Calculated properties

Calculations on a (11-20) slab of trigonal Al2 N1 P1 (P3m1) (7.0 Å slab) with revPBE+D3(BJ) (remark: doubtful: it includes the strain energy of another functional's geometry) yield a surface energy of 0.9 J/m².